Fe3Al, (10-10)-oriented film, about 9 Å thick ({10-10} on the underlying hexagonal axes), with Ru for the outermost Fe by PBEsol+DMFT → largest lasting moment of a d shell in the paramagnet 1.721 μB, largest instantaneous moment of a d shell 2.313 μB
BaCaFe2O6 (P4/mmm), point defect Cd(Ca), 1 in 4 by PBEsol+DMFT → largest lasting moment of a d shell in the paramagnet 3.719 μB, largest instantaneous moment of a d shell 3.886 μB
Ti2Pd2InGa (P-6m2), point defect Mg(Ti), 1 in 12 by PBEsol → density of states within about 0.4 eV of the Fermi level 0.648 states/eV per atom
RuNbO4 (I4_1md), (110) surface, 9.6 Å film by HSE06 → ionization potential 7.22 eV
Mg4Te3Se (Pm-3m) by r²SCAN → median energy of the optical transitions 5.162 eV, energy of mixing from MgSe and MgTe in the Fm-3m structure 40.73 meV/atom
SnGeO4 (Cmmm), As substituting for O (next to 2 Ge and 1 Sn), 1 in 16 by EV93 → net spin moment of the cell 0.992 μB, largest spin moment on one atom 0.442 μB
Pt5PdS12 (C2/m) by rev-vdW-DF2 → volume 19.1 Å³ per atom
2H-AgAlO2, point defect Se(O), 1 in 16 by LDA (remark: doubtful: it includes the strain energy of another functional's geometry) → substitution energy 5.87 eV
Ti3Ni4Ge2Si2 (C2/m) by HSE06 → computed gap between filled and empty levels 0.000 eV
Cr4AuGeC2 (P-6m2), (11-20) surface, 5.8 Å film by HSE06 → net moment 1.27 μB per atom
Fe2ZnAl (I-4m2), (100) surface, 7.2 Å film by LDA (remark: doubtful: it includes the strain energy of another functional's geometry) → surface energy 2.33 J/m²
ilmenite CoMnO3, point defect Fe(Mn), 1 in 8 by r²SCAN+rVV10 (remark: doubtful: it includes the strain energy of another functional's geometry) → substitution energy 1.82 eV
Ni3SnSe4 (Amm2) by HSE06 → density of states within about 0.4 eV of the Fermi level 0.635 states/eV per atom
CoCu2Al2 (R3m), Ga substituting for Al (next to 9 Al and 3 Co), 1 in 14 by PBEsol → density of states within about 0.4 eV of the Fermi level 0.636 states/eV per atom, spin polarisation near the Fermi level -30.44 %, net spin moment of the cell 6.159 μB, largest spin moment on one atom 1.007 μB
TiIrGe (Pnma), (001) surface, 11.0 Å film by mBEEF → work function 4.36 eV
AlBiSe, sheet by HSE06 → computed widest gap near the Fermi level 1.590 eV, computed gap between filled and empty levels 1.590 eV